Simulation summary

| formula | space group | case | functional | remark | result |
|---|---|---|---|---|---|
| Si36N22C28H54 model of a-SiCN:H at 39 at% H | - | one H2 molecule | PBE0-D3(BJ) on r²SCAN+rVV10 geometries | not checked against measurements; the glass is a bond-switching model | E_sol (most stable site, vs. free gas, < 0 if bound, median of 5 cells) -0.16 eV |
| an O vacancy with added N near the interface of amorphous HfO2 on amorphous InGa3Zn2O8 | - | 0.2 Å into the amorphous HfO2 from interface 1 | HSE06 hybrid DFT | one site in one model; its depth differs with its charge | integrated spin density in charge state +1 0.00 Bohr magnetons; d_min of the N atom (bond to O, q = +1) 1.442 Å; IAO atomic charge of N for the defect in charge state +1 -0.53 e |
| HfO2/nitrided SiO2/Si(001) | - | O atom (bonded to 2 Si at 1.62 to 1.71 Å with an angle of 148°; 1.7 Å from the defect's centre; at the Si/SiO2 interface at the channel's lower face) at a Si dangling bond (backed by two Si and one O) (charge -1; at the Si/SiO2 interface at the channel's lower face) in a stack | r²SCAN ΔSCF on HSE06 geometries | atoms' shifts narrowly missed their lab check; one small model of the interface | O 1s core-level shift relative to the mean binding energy inside the defect-free amorphous SiO2 on the channel's upper face -1.93 eV |
| pentatitanium trisilicide (Ti5Si3) | P6_3/mcm | Au-for-Si substitution, rich limits set by the pure elements or spontaneous vacancies, ignoring other compounds | optB86b-vdW on r²SCAN geometries | not checked against measurements | solution energy of Au under Ti-rich conditions, relative to bulk Au -0.53 eV; solution energy of Au under Si-rich conditions, relative to bulk Au 1.54 eV |
| diamond cubic elemental silicon | - | substitutional Al dopant complexed with an interstitial H atom, in its lowest form at each charge | r2SCAN meta-GGA | - | lowest eigenvalue of the elastic dipole tensor in charge state 0 (positive for lattice expansion) 6.3 eV; middle principal value of the elastic dipole tensor Pij at q = 0 (positive = expands the crystal) 7.4 eV; largest principal value of the elastic dipole tensor in charge state 0 (positive for lattice expansion) 8.4 eV |
| bixbyite indium sesquioxide | Ia-3 | vacant O lattice site, charge +2 | HSE06 hybrid DFT | a lower structure may have been missed; this charge state may not be the stable one | minimum vacancy-to-indium distance d_min 2.32 Å; separation between the vacant lattice site and the 2nd closest neighboring indium atom 2.37 Å; distance from the vacancy to the 3rd nearest In atom 2.39 Å; vacancy–In distance (4th nearest In atom) 2.49 Å; minimum vacancy-to-oxygen distance d_min 2.53 Å; separation between the vacant lattice site and the 2nd closest neighboring oxygen atom 2.61 Å |
| free-standing (001) slab of polar orthorhombic (Pca21) ZrO2 with 6 cation layers | - | polar axis c, with 4 H2O taken up on each face and 1 × (H⁺ taken off on the positive face and H⁺ added on the negative face) per 27 Å² cell | r²SCAN+rVV10 | not checked against measurements | expansion (+) or contraction (−) of the 1–2 cation layer spacing relative to bulk (numbering starts at the face the polarization points toward) -0.2 %; expansion (+) or contraction (−) of the 2–3 cation layer spacing relative to bulk (numbering starts at the face the polarization points toward) -0.5 %; expansion (+) or contraction (−) of the 3–4 cation layer spacing relative to bulk (numbering starts at the face the polarization points toward) -0.2 %; expansion (+) or contraction (−) of the 4–5 cation layer spacing relative to bulk (numbering starts at the face the polarization points toward) 0.1 %; expansion (+) or contraction (−) of the 5–6 cation layer spacing relative to bulk (numbering starts at the face the polarization points toward) -0.8 % |
| dissociation of an isolated TaO2Cl molecule into TaOCl and O⁻ upon capture of a free electron | - | - | ωB97M-V//ωB97X-D3(BJ) | not checked against measurements; a ground state's spin is unsure; spin-contaminated; lacks the spin-orbit correction | thermodynamic threshold energy at 0 K 5.39 eV |